Computed values

Q: What does r2SCAN, with a core hole give for InAu<sub>3</sub> (space group Pmmn) (element: Au)?
A: The mean Au 4f7/2 core-level binding energy from core-hole calculations is 84.31 eV and the largest Au 4f7/2 core-level shift between any two sites is 0.02 eV.